DFT results

According to r2SCAN, C_O with added H near the a-SiO2/a-InGaZnO4 interface (within non-crystalline InGaZnO4, 2.5 Å from interface no. 2) (remark: one site in one model; one charge is only metastable; the glass itself may hold the carrier; the passivant doesn't stay bonded at the defect; includes a wider rearrangement of the stack; an unsure charge correction; its depth differs with its charge; the same calculation in HSE06 missed its lab check) has a transition level above valence band of amorphous InGaZnO4 (+5/-1) of 1.59 eV.

At the HSE06 level, C_O with added F near the a-HfO2/a-InGaZnO4 interface (within non-crystalline InGaZnO4, 6.1 Å from interface no. 1) (remark: one site in one model; a metastable level; includes a wider rearrangement of the stack; this method missed its lab check) shows a transition level above valence band of amorphous InGaZnO4 (+4/+3) of 0.79 eV.